Calculated properties

| Crystal | Symmetry | Method | Result |
|---|---|---|---|
| HfTiO4 | P-1 | HSE06 hybrid DFT | volume 10.8 Å³/atom |
| Ce3Ta2N6 | I4/mmm | r2SCAN meta-GGA | calculated density 8.93 g/cm³; energy relative to the most stable decomposition products -36 meV atom⁻¹; atomisation energy per atom 6.77 eV/atom; N(E_F) 0.49 per eV per atom |
| ZrVW | Imma | r2SCAN meta-GGA | formation enthalpy -0.07 eV/atom |
| Rb2Sc2In2O7 | P-31m | HSE06 hybrid DFT | theoretical energy band gap 4.21 eV |